Simulation summary

HSE06 predicts that Hf₂MgCaN₄ in R3̄m has a calculated smallest direct gap of 2.80 eV and a calculated fundamental gap including spin–orbit effects of 1.72 eV. HSE06 gives LiAsTeO6 in P321 a calculated smallest direct gap of 3.76 eV and a calculated fundamental gap including spin–orbit effects of 3.65 eV. HSE06 predicts that TlMoP₃O₁₂ in R3̄ has a calculated smallest direct gap of 2.99 eV. In the lab, As2O3 (monoclinic, P21/c) shows a band gap of 4.0 eV. r²SCAN predicts that claudetite II (As2O3) in P21/c (no spin) has a calculated smallest direct gap of 4.53 eV. HSE06 predicts that Pb₂BaF₆ in I4/mmm has a calculated smallest direct gap of 6.08 eV, a density of 6.70 g cm⁻³ and a formation energy with respect to competing phases of 5 meV atom⁻¹. HSE06 gives CsKSiAs2 in C2/m a calculated smallest direct gap of 2.04 eV and a calculated fundamental gap including spin–orbit effects of 1.59 eV. HSE06 predicts that CuPS in Pbcn has a calculated smallest direct gap of 1.80 eV. HSE06 gives NiY₄O₇ in C2/m a calculated smallest direct gap of 3.13 eV and a calculated fundamental gap including spin–orbit effects of 2.97 eV. HSE06 gives zinc metaborate in R3̄ a calculated smallest direct gap of 7.17 eV. r2SCAN+D4 predicts that germanium(II) iodide in P3̄m1 has a calculated smallest direct gap of 2.30 eV. HSE06 gives WNd₃Tl₃O₁₂ in R3 (remark: 4f levels left out) a calculated smallest direct gap of 3.46 eV. HSE06 gives GeSi7 in P-43m a calculated smallest direct gap of 0.95 eV and a calculated fundamental gap including spin–orbit effects of 0.92 eV. HSE06 predicts that VSrTlO₄ in P2₁2₁2₁ has a calculated smallest direct gap of 4.47 eV and a calculated fundamental gap including spin–orbit effects of 4.20 eV. HSE06 predicts that Ti₃CoO₇ in P1̄ has a calculated smallest direct gap of 3.17 eV. HSE06 predicts that Ag15AlSn7TcSe8S16 in P1 has a calculated smallest direct gap of 1.04 eV. HSE06 gives zinc zirconate in R3̄ a calculated smallest direct gap of 5.69 eV.